[PBEsol+DMFT] CuBC4N4 (P-43m), -1.5% uniaxial deformation along [001]: maximum PM-phase persistent d-shell moment = 0.002 μ_B, largest unscreened (instantaneous) d-shell local moment = 0.349 μ_B